Calculated properties

lithium dichromate (C2/m); r2SCAN; crystal density 2.75 g/cm3; decomposition energy (negative if stable) 23 meV per atom; E$_{coh}$ 4.69 eV atom⁻¹
Dy$_{3}$CuGeS$_{7}$ (P6$_{3}$); r2SCAN (remark: 4f moments left out); net magnetization 0.00 μB per atom
ordered Mg$_{0.5}$Zn$_{0.5}$F$_{2}$ (P2$_{1}$/c); r2SCAN; crystal density 4.10 g/cm3; decomposition energy (negative if stable) 1 meV per atom; E$_{coh}$ 4.33 eV atom⁻¹
LuZrTcZn (P4mm); r²SCAN+rVV10; net magnetization 0.00 μB per atom
Ni3Ti-type HfPt$_{3}$; r2SCAN; crystal density 19.71 g/cm3; decomposition energy (negative if stable) -148 meV per atom; E$_{coh}$ 7.00 eV atom⁻¹; density of states at the Fermi level 0.09 per eV per atom
Li$_{8}$AlN (P3m1), wavelength: 800, thickness: 10; r²SCAN, for the best-conducting or the mean polarisation; lowest plasmon energy for the electric field along the most conductive direction or averaged over directions 4.89 eV
Rh5Zn2Ga37 (P422), wavelength: 633, thickness: 10; r²SCAN, for the best-conducting or the mean polarisation; lowest plasmon energy for the electric field along the most conductive direction or averaged over directions 14.92 eV
lead tellurite (R3m); HSE06; computed band gap E$_{g}$ 4.21 eV